{"formula": "bare Cu(111)", "case": "ordered monolayer of the phosphonic acid C12H27O3P (R-PO(OH)2 → RPO3* + H2, R = dodecyl)", "xc": "optB88-vdW on rev-vdW-DF2 geometries", "remark": "not checked against measurements; a small difference, which magnifies errors; at one density or more, includes a rearrangement of the surface; at one density or more, without spin, though the layer may be magnetic", "reaction energy per additional molecule as coverage goes from 4.55 to 5.21 nm⁻² (negative if favourable) [eV]": 0.8}
{"formula": "bare W(110) surface", "case": "ordered monolayer of the carboxylic acid C12H24O2 (R-COOH → RCOO* + ½ H2, R = undecyl)", "xc": "rev-vdW-DF2", "remark": "not checked against measurements; a small difference, which magnifies errors; at one density or more, a carboxylate has bent over, and binds through its carbon too", "reaction energy per additional molecule as coverage goes from 3.54 to 4.04 nm⁻² (negative if favourable) [eV]": -1.5}
{"formula": "pristine m-HfO2(001)", "case": "ordered monolayer of the carboxylic acid C9H18O2 (R-COOH → RCOO* + H*, R = octyl, H* on a surface anion)", "xc": "BEEF-vdW on rev-vdW-DF2 geometries", "remark": "not checked against measurements; a small difference, which magnifies errors; at one density or more, includes a rearrangement of the surface", "reaction energy per additional molecule as coverage goes from 2.53 to 3.79 nm⁻² (negative if favourable) [eV]": -1.6}
{"formula": "pristine α-Al2O3(0001)", "case": "ordered monolayer of the thiol C12H10S (R-SH → RS* + H*, R = biphenyl-4-yl, H* on a surface anion)", "xc": "BEEF-vdW on rev-vdW-DF2 geometries", "remark": "not checked against measurements; a small difference, which magnifies errors", "reaction energy per additional molecule as coverage goes from 2.56 to 3.41 nm⁻² (negative if favourable) [eV]": -2.3, "reaction energy per additional molecule as coverage goes from 3.41 to 5.11 nm⁻² (negative if favourable) [eV]": -0.6}